| compound | symmetry | method | remark | highest zone-center phonon [cm-1] |
|---|---|---|---|---|
| Heusler TiFe2Sn | #225 | r²SCAN | without LO-TO splitting | 278 |